DFT results

According to r2SCAN+D3(BJ), H2As2ZrO6 (space group No. 164) has a frequency of the lowest Γ-point optical mode (negative values denote imaginary frequencies) of -89.76 cm^-1.
At the HISS level, TaTiSi (space group No. 139) shows a frequency of the lowest Γ-point optical mode (negative values denote imaginary frequencies) of 101.1 cm^-1.